At the r²SCAN level, antiperovskite trisodium oxybromide shows a depth of the hole polaron level of 1.52 eV and an E_ST (hole) of 0.62 eV. At the r²SCAN level, ErTaC2 [R-3m] shows a ΔH_f of -0.71 eV atom⁻¹. At the r²SCAN+rVV10 level, In3SbTe3 [Cm] shows a shear modulus of elasticity of 15 GPa and an E-modulus of 38 GPa. At the r²SCAN level, Sr2Rh [P-3m1] shows a shear modulus of elasticity of 5 GPa and an E-modulus of 13 GPa. According to r²SCAN, Ru2VGe(110) [Fm-3m] has a γ_surf of 1.95 J/m^2. According to r²SCAN, with faces that a learned potential relaxed and DFT didn't, Ba3WN4 [Pbca] (face: (1 0 2)) has an E_form of a 5 nm particle from MLFF-relaxed slabs not re-relaxed in DFT of -0.997 eV atom⁻¹. At the r²SCAN+U level, Li12MgFe3(HPO4)4(PO4)4 [P-1] (remark: the magnetic order is undecided) shows a net spin moment of 0.07 μB per atom. According to r²SCAN, InGaAsP [R3m] has a ΔH_f of -0.41 eV atom⁻¹.